Crystal	Space group	Case	Method	Remark	Highest Γ-point phonon frequency [cm⁻¹]
CuIn2PSe2	I-4m2	at 4 GPa	BLYP+SOC	without LO-TO splitting	305
CdPbSSe	R3m	-	LDA	without LO-TO splitting	240
CeFe2Si2	I4/mmm	-	r2SCAN	without LO-TO splitting	432
ScHfN	P-6m2	-	PBEsol	without LO-TO splitting	579